Simulation summary

Within r2SCAN+rVV10, the band of the torsion of OH bonded to Si (the lower in wavenumber of 2 such; one mode per cell) at the reacting site after the step O-H* + HfCl4 → O-HfCl3* + HCl on amorphous SiO₂ surface carrying 4.1 × 10¹⁴ OH/cm² (simulation cell of 1.5 nm²) (remark: not checked against measurements; one small patch, and a learned potential made the glass; the product may have lower forms; less sure, as it couples to atoms that were held) is found to have an IR band intensity per simulation cell (electric field along the surface normal) of 0.0 km/mol.
decomposition of adsorbed (CH₃)₃CNH₂ to adsorbed CH₃C(CH₃)CH₃ and adsorbed NH₂ on N/Ti-terminated TiN(100) was studied in optB88-vdW//rev-vdW-DF2 (remark: the same calculation in rev-vdW-DF2 missed its lab check), where its energy barrier for the surface reaction from the adsorbed initial state equals 1.68 eV and its ETS relative to the gas-phase reactant equals 0.49 eV.
A Ruᵢ center in Si was studied in r²SCAN, where its r_min(Ru–Si), charge state q = +1 equals 2.41 angstrom and its r_min(Ru–Si), charge state q = 0 equals 2.42 angstrom.
boron-doped wurtzite GaN (16.7% of cation sites) (film orientation (0001), biaxial strain 0%, one Ga₄₀B₈N₄₈ SQS, switching path: uniform, via layered hexagonal) was studied in LDA, where its spontaneous polarisation along c, taken as half the switched charge equals 145.6 μC/cm2.
polar orthorhombic (Pca21) ZrO₂ with Ta on 3.12% of the cation sites and N on 1.56% of the anion sites (fully relaxed, one Zr₃₁TaO₆₃N special quasirandom structure (SQS), single-domain, x_1 along the long axis and x_3 along P, with P referenced to fluorite) was studied in r2SCAN+rVV10 (remark: not checked against measurements), where its piezoelectric tensor component e33 equals -1.62 C/m2, its piezoelectric tensor component e31 equals -1.81 C/m2, its piezoelectric tensor component e32 equals -1.95 C/m2, its piezoelectric tensor component e15 equals -0.29 C/m2 and its piezoelectric tensor component e24 equals 0.75 C/m2.
Within r²SCAN, AuAl₂ (Fm3̄m, #225) (fluorite structure, uniaxial tension along [100], all other stress components relaxed) is found to have a lowest normal-mode frequency of a small supercell at tensile strain ε = 12.5% (centre-of-mass translations omitted, negative for an unstable mode) of 1.62 THz and a lowest normal-mode frequency of a small supercell at tensile strain ε = 15% (centre-of-mass translations omitted, negative for an unstable mode) of 1.59 THz.
V_O with 2 added F near the a-HfO₂/a-In₂O₃ interface (at a depth of 0.0 Å in amorphous HfO₂ from interface 1) was studied in r²SCAN (remark: one site in one model; shallow levels aren't counted; includes a wider rearrangement of the stack), where its Fermi-level-independent charge state in the band gap of amorphous In₂O₃ equals 0.00 e.
A gain peak (mostly the Ge-H stretch of GeH bonded to three Ge) in the infrared difference spectrum (after less before, reacting groups only, field normal to the surface, 20 cm-1 line width) of the step O-H* + HfCl4 → O-HfCl3* + HCl on OH/H-terminated Ge(100)-(2×1) (one of each per dimer, all OH on the same side of the dimer row) (simulation cell of 1.3 nm²) was studied in r2SCAN+rVV10 (remark: not checked against measurements; this method's intensities are noisy on Si and Ge, and weak ones by twofold or more; the product may have lower forms), where its IR intensity increase ΔI per cell, as one line of the same peak height equals 22 km/mol.